| Crystal | Space group | Theory | Result |
|---|---|---|---|
| zinc-blende BePo | F-43m | r2SCAN | average volume per atom 25 Å³ per atom |
| CrW5Pt2 | P-4m2 | HSE06 | calculated band gap 0.0 eV |